DFT results

| formula | space group | method | shear modulus [GPa] | Young modulus [GPa] |
|---|---|---|---|---|
| Zr4TaWTc4C5 | P4mm | r2SCAN | 158 | 395 |